Simulation summary

Calculations on O_i in a-Ga2O3 (at a site where it relaxes in charge state 0 to a peroxide ion, with O–Ga bonds of 1.97 and 2.01 Å on one O and 1.88 and 2.12 Å on the other) with r2SCAN (remark: a learned potential made the glass; not checked against measurements, and a related check on crystals missed; a single hole may be bound too weakly; one site in one model) yield a (0/-1) CTL below the CBM of 1.20 eV, a (-1/-2) CTL below the CBM of 1.96 eV, a (0/-1) CTL above the VBM of 1.30 eV and a (-1/-2) CTL above the VBM of 0.54 eV.
With HISS, we obtain for interstitial H in amorphous InGaZnO4 (168-atom sample no. 3) (remark: a learned potential made the glass; not checked against measurements) an E_c − E(+1/-1) between the ground-state sites of the two charge states (q = -1: hydride only) of -0.62 eV and an energy separation E_C − E_T for the +1/-1 transition between the lowest-energy sites of the two charge states of -0.23 eV.
Calculations on the N_O defect in a-In-Ga-O (In/Ga = 1/2) (O site, d(O–Ga) = 1.90, 1.90, 1.97 Å and d(O–In) = 2.54 Å in the defect-free cell) with r2SCAN (remark: a learned potential made the glass; not checked against measurements, and a related check on crystals missed; the RPA puts such levels lower in energy; one site in one model) yield a (+1/-1) CTL below the CBM of 1.30 eV.
With HSE06 (relaxed in HSE06), we obtain for O at an interstitial site in amorphous In-Ga-Zn oxide (In:Ga:Zn = 4:1:1 at. ratio) (at a site where it relaxes in charge state 0 to a peroxide ion, with O–In bonds of 2.10 and 2.37 Å on one O and 2.23 and 2.28 Å on the other) (remark: a learned potential made the glass; not checked against measurements, and a related check on crystals missed; the RPA puts such levels lower in energy; one site in one model) a (0/-2) CTL below the CBM of 1.00 eV.
Calculations on the N_O defect in a-In-Zn-O (In/Zn = 1/2) (site: O, original bond lengths: O–Zn 1.95 and 1.98 Å, O–In 2.17 and 2.28 Å) with HSE06 (remark: a learned potential made the glass; not checked against measurements, and a related check on crystals missed; a single hole may be bound too weakly; one site in one model) yield a (+1/0) CTL below the CBM of 0.60 eV, a (0/-1) CTL below the CBM of 0.14 eV, a (+1/0) CTL above the VBM of 1.43 eV and a (0/-1) CTL above the VBM of 1.89 eV.
With HSE06 (relaxed in HSE06), we obtain for nitrogen substituting for oxygen in amorphous indium gallium zinc oxide (In:Ga:Zn = 2:1:3) (site: O, original bond lengths: O–Zn 1.94 and 1.97 Å, O–In 2.12 and 2.27 Å) (remark: a learned potential made the glass; not checked against measurements, and a related check on crystals missed; one site in one model) a (+1/0) CTL below the CBM of 0.81 eV, a (0/-1) CTL below the CBM of 0.84 eV, a (+1/-1) CTL above the VBM of 1.47 eV, a (+1/0) CTL above the VBM of 1.48 eV and a (0/-1) CTL above the VBM of 1.46 eV.
Calculations on N on O's site in amorphous In-Ga-Zn oxide (In:Ga:Zn = 3:1:1) (at an O site originally bonded to Ga at 1.87 Å, In at 2.18 Å, In at 2.25 Å, In at 2.30 Å) with r2SCAN (remark: a learned potential made the glass; not checked against measurements, and a related check on crystals missed; the RPA puts such levels lower in energy; one site in one model) yield a (+1/-1) CTL below the CBM of 0.83 eV.
Calculations on O at an interstitial site in amorphous In-Ga-Zn oxide (In:Ga:Zn = 3:2:1 at. ratio) (at a site where it rests at charge 0 as a peroxide ion, with O bonded to In at 2.13 Å, and O bonded to In at 2.26 Å, In at 2.36 Å, In at 2.37 Å) with r2SCAN (remark: a learned potential made the glass; not checked against measurements, and a related check on crystals missed; a single hole may be bound too weakly; one site in one model) yield a (0/-1) CTL below the CBM of -0.02 eV, a (-1/-2) CTL below the CBM of 0.94 eV, a (0/-1) CTL above the VBM of 1.35 eV and a (-1/-2) CTL above the VBM of 0.38 eV.